Calculated properties

compound	space group	system	theory	remark	highest spin moment of any atom [Bohr magnetons]	experiment
FeSbO4	Cmmm, #65	-	PBEsol+U	-	4.415	-
Mg2V2O7	C2/c, #15	point defect v_{O}× (site 3 of 4), calculated in a cell of 44 atoms	DFT-HSE06	doubtful: the result may have an error that comes from the set-up or the analysis	1.161	-
PbMn2O6	P-31m, #162	(11-20) facet, slab thickness = 4.9 Å	DFT-HSE06	not the ground state	1.786	-
NaCaCrH6	F-43m	-	DFT-r2SCAN	-	2.913	-
NiO	R-3m, #166	-	DFT-PBEsol	-	1.304	ordered moment = 1.8 μB (NaCl type, rhombohedrally distorted, for Ni)
NpCl3	P6_3/m, #176	(0001) facet, slab thickness = 4.2 Å	DFT-r2SCAN	-	3.921	-
BaAgI3	C2/m, #12	point defect V_{I}× (next to 2 Ag), calculated in a cell of 30 atoms	DFT-r2SCAN	-	0.086	-
Mn2Ag2AlS6	C2/m, #12	(010) facet, slab thickness = 10.1 Å	DFT-HSE06	-	3.695	-
Rb5NaO2Te	P4/mmm	neutral Te vacancy, 36-atom cell	DFT-r2SCAN	-	0.009	-
PtSn2V2Se10	Cm, #8	sheet, 2-layer-thick film	DFT-HSE06	not the ground state	1.813	-
SbFeO2F2	C2/c, #15	-	r2SCAN+rVV10	-	4.075	-
CoC4N2H4Cl2	Cmmm, #65	sheet, 2-layer-thick film	r2SCAN+rVV10	-	2.594	-